compound & case & theory & remark & defect transition level (+1/-1) above E_V of GaAs [eV] \\
\hline
interstitial H near the interface of HfO2 on GaAs(110) & 1.9 Å into the GaAs from interface 2, the lower (110) face of GaAs against HfO2, bonded to 1 As + 1 Ga at charge +1, bonded to 1 Ga at charge -1 & r2SCAN & one site in one model; includes a wider rearrangement of the stack; not converged with the cell's size; its depth differs with its charge; the same calculation in HSE06 missed its lab check & 0.25 \\